Computed values

[SevenNet-l3i5 (machine-learned potential)] tetragonal RhMoZr2 (No. 123): lowest Γ-point phonon frequency excluding acoustic modes (imaginary reported as negative) = 81.41 cm⁻¹
[HSE06] tetragonal Al2InBN4 (No. 111): calculated band gap = 3.3 eV